First-principles data

compound	case	functional	remark	Bader effective charge of the H atom (negative = electrons gained) [e]
interstitial H in a heterostructure of amorphous ZrO2 between TiN(001) electrodes carrying 5.2 extra O per square nanometre	located in the electrode at a distance of 2.7 Å from interface #1, areal concentration 8.6×10¹³ cm⁻²	DFT (PBEsol)	one site in one model	0.17